Calculations on HfO2 in Pca21 with PBE yield a maximum distance from Hf to its first-shell neighbors of 2.266 angstrom.